DFT results

Compound  Symmetry  Method  Result
BaF7MgV  #14  r2SCAN+U  elastic constant C46 -8.5 GPa
CoGa2Mg  #14  DFT-r2SCAN  DOS at the Fermi level 0.14 per eV per atom